formula; system; method; remark; result
amorphous InGaZnO4 of low density (5.53 g/cm³); "O atom (bonded to 2 In and 1 Ga; 3.78 Å from the defect) at an O vacancy with one H 2.5 Å away (charge -1; as H on metal; the missing O was bonded to 4 In; the metals nearest to the vacant site are In at 1.9 Å, In at 2.0 Å, In at 2.5 Å, In at 2.7 Å and Ga at 3.6 Å)"; HSE06 on r²SCAN geometries; "such values missed their lab check; a learned potential made the glass; metals trap two of the electrons, and in HSE06 such forms are almost never as stable as charge +1; includes a lasting rearrangement of the glass"; C_Q(¹⁷O) 5.38 MHz
amorphous In-Ga oxide (In:Ga = 1:5); "O atom (bonded to 1 In and 2 Ga; 2.56 Å from the defect) at an O vacancy (charge 0; the missing O was bonded to 1 In and 2 Ga; nearest metals Ga at 1.3 Å, Ga at 1.4 Å, In at 2.6 Å, Ga at 3.3 Å and In at 3.7 Å)"; r²SCAN; "such values missed their lab check; a learned potential made the glass"; "C_Q(¹⁷O) 5.85 MHz; quadrupolar asymmetry parameter ηQ 0.79"